crystal & symmetry & system & method & d_max from Si to its first coordination shell [angstrom] & strain averaged over the two transverse directions [%] \\
\hline
Ti2PdNiSi4 & Pm, monoclinic & uniaxial strain ∥ [001]: +1.2% & PBEsol & 2.963 & -0.391 \\